DFT results

the process SiH(OH)2(g) + e⁻ → Si(OH)2(g) + H⁺(g) + 2e⁻ was studied in PBE0-D3(BJ)//ωB97X-D3(BJ) (remark: not checked against measurements), where its thermochemical threshold energy at 0 K equals 15.43 eV.
a free-standing 1T-ZrSe2 monolayer with one Zr atom replaced by vanadium was studied in r²SCAN+rVV10, where its most stable charge with Fermi level in mid gap equals -1 e.
Within r²SCAN, an In atom (bonded to 5 O; 3.70 Å from the defect) at an O vacancy (charge +2; the missing O was bonded to 1 In and 2 Zn; nearest metals In at 2.2 Å, Zn at 2.4 Å, Zn at 2.5 Å, Ga at 2.7 Å and Ga at 2.8 Å) in amorphous InGaZnO4 (remark: such values missed their lab check, which had only other elements; a learned potential made the glass) is found to have a quadrupole coupling C_Q of ¹¹⁵In of 199 MHz and a field-gradient asymmetry η of 0.57.
Within HSE06, Cu on Zr's site in monoclinic ZrO2 in P21/c (charge -2, spin 1/2, about C1 symmetry, nucleus: Cu with 4 O at 1.91 to 2.10 Å, part of the defect and with the most spin) (remark: transition-metal guests' couplings missed their lab check; the orbital term is left out, and may be large) is found to have an axial ⁶³Cu hyperfine coupling b (A∥ = a + 2b) of -287 MHz.
Interstitial As in c-silicon (N↑ − N↓ equivalent to 0 μB at q = +3 and 1 μB at q = +2) was studied in HISS (remark: the same atoms are lower as another defect; it has rearranged away from the named sites; one charge is never the lowest (negative U); one vibration describes it poorly; such values missed their lab check), where its Huang Rhys factor (charge +3, from the geometry of charge +2) equals 38, its effective phonon energy (charge +3, along the +3/+2 configuration coordinate) equals 29 meV, its Huang Rhys factor (charge +2, from the geometry of charge +3) equals 7.0 and its effective phonon energy (charge +2, along the +3/+2 configuration coordinate) equals 17 meV.
Within ωB97M(2)//PBE0-D3(BJ), the gas-phase reaction ZnMe(OiPr) → ZnMe + OiPr (remark: not checked against measurements) is found to have a bond dissociation enthalpy at 298 K of 381.3 kJ/mol.
Within rev-vdW-DF2, OH(ads) on Mo(321) (periodic surface cell of 1.11 square nanometres) is found to have a mean formation energy per adsorbate (12.6 per nm², against H2O(g) and H2(g)) of -1.36 eV and a mean formation energy per adsorbate (14.4 per nm², against H2O(g) and H2(g)) of -1.31 eV.
Within B2GP-PLYP-D3(BJ)//ωB97X-D3(BJ), the gas-phase dissociative electron attachment e⁻ + InMe3(PH3) → InMe2(PH3) + CH3⁻ (remark: not checked against measurements) is found to have a thermochemical threshold energy at 0 K of 2.77 eV.
the reaction Ir(hfac)* + O* → Ir(CF3C(O)CC(CF3)O)* + OH* on Ir(111) (hfac: hexafluoroacetylacetonate) was studied in optB88-vdW//rev-vdW-DF2 (remark: the same calculation in rev-vdW-DF2 missed its lab check; the barrier may be too low, as DFT didn't follow the whole path), where its activation barrier from the separately adsorbed reactants equals 1.91 eV.
NH3/GaN(0001) with OH and H2O on the top-layer Ga atoms in a 3:1 ratio (coverage 0.95 per nm², reacted: NH4 (with H from the surface, unbound)) was studied in RPBE-D3//r²SCAN+rVV10 (remark: not checked against measurements; the slab has an unscreened polarization field; the surface is metastable, as it has a lower form; other products may be lower), where its reactive adsorption energy from the gas (negative if exothermic) equals -0.85 eV.
AlCl3 adsorbed on a full inhibitor layer of (dimethylamino)trimethylsilane (bound by SiMe3(NMe2) + H* → SiC3H9* + C2H7N; 0.7 per nm²) on methylated a-SiO2 slab modeling SiOCH, bearing 2.8 Si-CH3 groups and 1.4 OH groups per nm² (1.45 nm² periodic slab model) was studied in r²SCAN+rVV10 (remark: not checked against measurements; one patch of a glass that a learned potential made; the slab may have a lower form), where its molecular adsorption energy (negative if bound) equals -1.21 eV.
one H atom on free-standing monolayer 1H-WS2 with one S vacancy in the upper face (at the transition state for passing through) was studied in r²SCAN+rVV10, where its harmonic wavenumber of the guest with the sheet held still (highest mode) equals 1609 cm-1, its harmonic wavenumber of the guest with the sheet held still (2nd highest mode) equals 1113 cm-1 and its harmonic wavenumber of the guest with the sheet held still (3rd highest mode, negative if imaginary) equals -652 cm-1.
the gas-phase DI channel e⁻ + WO2 → 2e⁻ + WO⁺ + O was studied in ωB97M-V//ωB97X-D3(BJ) (remark: not checked against measurements; spin-contaminated), where its thermochemical threshold energy at 0 K equals 14.63 eV.
Within harmonic transition-state theory on r²SCAN+rVV10//rev-vdW-DF2, the reaction Al(acac)I2* → Al(acac)I* + I* on Al-terminated θ-CuAl2(001) (acac: acetylacetonate) (remark: the same calculation in rev-vdW-DF2 missed its lab check on barriers; the surface itself rearranges) is found to have a log10 of the backward rate constant in s⁻¹ (300 °C, per site at unit coverages) of 9.1.
the gas-phase dissociation SiH(OMe)2⁺ → SiH(OMe)⁺ + OCH3 was studied in ωB97M-V//ωB97X-D3(BJ) (remark: not checked against measurements), where its dissociation energy at 0 K equals 5.33 eV.
Fe on the Hf site in HfZrO4 (HZO) in Pc (polar orthorhombic phase, Hf and Zr in alternate (001) planes, charge 0, spin 3, about C1 symmetry, nucleus: Hf with 7 O at 2.02 to 2.31 Å, 4.0 Å from the atom with the most spin) was studied in PBEsol on HSE06 geometries (remark: hardly checked against measurements for such a metal; a lower, rearranged state exists; not a gapped ground state in this method; the isotropic part lacks core polarization), where its isotropic ¹⁷⁷Hf hyperfine coupling a equals -1.32 MHz and its axial ¹⁷⁷Hf hyperfine coupling b (A∥ = a + 2b) equals -0.03 MHz.
the gas-phase reaction iPr-dad → CH3CH(CH3)NCHCHNCHCH3 + CH3 (iPr-dad: 1,4-diisopropyl-1,4-diazabutadiene) was studied in rev-vdW-DF2//PBE0-D3(BJ), where its reaction enthalpy at 298 K equals 274.1 kJ/mol.
polar orthorhombic (Pca21) ZrO2 with Lu on 3.12% of the cation sites and Nb on 3.12% of the cation sites (stress-free, one quasi-random Zr30LuNbO64 cell, uniform polarization reversal with the polar and spacer layers swapping roles) was studied in r²SCAN+rVV10 (remark: not checked against measurements), where its energy of the reversed state relative to the start, with the dopants left in place equals 0.1 meV per formula unit and its spontaneous polarization (half the charge switched along c) equals 53.5 μC/cm².
the gas-phase dissociative electron attachment e⁻ + BMe(OH) → B(OH) + CH3⁻ was studied in CCSD(T)//ωB97X-D3(BJ) (remark: not checked against measurements), where its thermochemical threshold energy at 0 K equals 2.20 eV.
Within r²SCAN, an In atom (bonded to 6 O; to 5 O without the defect; 3.58 Å from the defect) at an O vacancy holding two H (charge 0; as two H on metals; the missing O was bonded to 2 In, 1 Ga and 1 Zn; nearest metals In at 1.8 Å, Ga at 2.1 Å, Zn at 2.4 Å, In at 2.4 Å and In at 3.4 Å) in a-InGaZnO (In:Ga:Zn = 2:3:1) (remark: not checked against measurements; a learned potential made the glass; with the core hole its sign may differ) is found to have an initial-state In 1s binding-energy shift (relative to its element's mean in the defect-free film) of 0.04 eV and an initial-state In 1s binding-energy shift (relative to the same atom without the defect) of 0.08 eV.
a polar o-phase (Pca21) HfO2 (001) film with 6 layers of metal ions and vacuum on both sides (polar axis along c, 1×2 cell, OH⁻ added to the positive face and H⁺ to the negative face, 1 of each per 52 Å² cell) was studied in LDA on r²SCAN+rVV10 geometries (remark: not checked against measurements), where its energy of the crystal that it was cut from relative to the bulk monoclinic (P21/c) phase equals 48.6 meV per cation.
Within r²SCAN with HSE06 band edges, Si on the O site in rutile titania (under the most favourable growth conditions for the dopant, Δμ_Si = -1.65 eV and Δμ_O = -3.71 eV relative to the elemental phases) (remark: not checked against measurements) is found to have a formation energy with Fermi level at valence band top (charge +4) of -9.16 eV and a formation energy with Fermi level at valence band top (charge +3) of -5.94 eV.
Within r²SCAN+rVV10, tetrakis(dimethylamido)molybdenum adsorbed on amorphous Si3N4 surface with 4.3 NH2 nm⁻² and 4.3 NH nm⁻² (1.16 nm² periodic slab model) (remark: not checked against measurements; one patch of a glass that a learned potential made; the reference surface relaxed to a lower form; the slab has a lower form) is found to have a molecular adsorption energy (negative if bound) of -0.83 eV.
the gas-phase reaction [AlCl2(NEtMe)]2 → 2 AlCl2(NEtMe) was studied in a collision-limit estimate on PBE0-D3(BJ) (remark: not checked against measurements), where its log10 of an upper bound on the high-pressure rate constant in s⁻¹ (200 °C) equals -9.2, its log10 of an upper bound on the high-pressure rate constant in s⁻¹ (300 °C) equals -3.9 and its log10 of an upper bound on the high-pressure rate constant in s⁻¹ (400 °C) equals -0.2.